First-principles data

Cs2AgI (space group Cmcm) by r2SCAN+rVV10 -> states at the Fermi level per eV per atom of its element (Ag 4d) 0.003, states at the Fermi level per eV per atom of its element (I 5p) 0.009
MgBr2·4H2O (space group P21/c) by r2SCAN+rVV10 -> hole mass (along c) 1.0 m_e, hole mass (along b) 5.0 m_e, hole mass (normal to the bc plane) 9.9 m_e